At the r2SCAN on HSE06 geometries level, Cl_C–O_i in 4H-carborundum (4H polytype, charge 0, spin 1/2, on the quasi-cubic site of C, about Cs symmetry, nucleus: Cl with 2 Si at 2.10 to 2.21 Å and 1 O at 2.29 Å, part of the defect, 2.21 Å from the atom with the most spin) shows a quadrupole coupling eQVzz/h of ³⁵Cl of -28.7 MHz and a net spin on the atom (in its Voronoi cell) of 0.019 electrons. At the DD-PBE0 on HSE06 geometries level, Cl_O in monoclinic zirconium(IV) oxide (P21/c) (charge +2, spin 1/2, on the O site with 3 Zr at a mean 2.09 Å, about C1 symmetry, nucleus: Cl with 2 O at 2.40 to 2.60 Å and 4 Zr at 2.45 to 2.95 Å, part of the defect, 2.4 Å from the atom with the most spin) (remark: this charge is never the stable one) shows a quadrupole coupling eQVzz/h of ³⁵Cl of -19.5 MHz and a net spin on the atom (in its Voronoi cell) of 0.166 electrons. According to r2SCAN on HSE06 geometries, Cl_C in cubic diamond (carbon) (charge +1, spin 1, about C2v symmetry, nucleus: Cl with 4 C at 1.69 to 2.03 Å, part of the defect, 2.03 Å from the atom with the most spin) (remark: the sign means little, as η is near 1) has a quadrupole coupling eQVzz/h of ³⁵Cl of 52.8 MHz. At the PBEsol on HSE06 geometries level, Cl_O–H_i in sapphire (aluminum(III) oxide) (charge +1, spin 1/2, about C1 symmetry, nucleus: Cl with 4 Al at 2.14 to 2.26 Å, part of the defect, 3.64 Å from the atom with the most spin) (remark: this charge is never the stable one) shows a quadrupole coupling eQVzz/h of ³⁵Cl of 13.4 MHz and a net spin on the atom (in its Voronoi cell) of 0.000 electrons. According to PBEsol on HSE06 geometries, Cl_As in zincblende gallium monoarsenide (charge +1, spin 1/2, about C3v symmetry, nucleus: Cl with 3 Ga at 2.58 to 2.60 Å, part of the defect, 3.04 Å from the atom with the most spin) (remark: this charge is never the stable one) has a quadrupole coupling eQVzz/h of ³⁵Cl of 20.0 MHz and a net spin on the atom (in its Voronoi cell) of 0.065 electrons.